First-principles data

formula; space group; case; functional; remark; D(E) averaged from about 0.4 eV below to about 0.4 eV above E_F [states/eV per atom]
ordered Sn0.5Ge0.5; Cm; -; r2SCAN; -; 0.127
Sn2CuAu; P-6m2; -; PBE; doubtful; 0.338
ordered Ge0.875Si0.125; R3; -; LDA; -; 0.198
Ti5Ge3; P6_3/mcm; neutral O interstitial, 32-atom cell; PBE; -; 0.691
SbGaSe2Te; Pm; -; r2SCAN+rVV10; -; 0.274
TiZrHfN3; C2; -; PBEsol; -; 0.386
Ge3C; P3m1; -; PBEsol; -; 0.164
Hf4CN3; Pm-3m; neutral vacancy on the C sublattice, 32-atom cell; PBEsol; -; 0.310